Computed values

Crystal	Symmetry	Method	Calculated band gap Eg [eV]
orthorhombic SrCaPt2Zn	Imm2	HSE06	0.00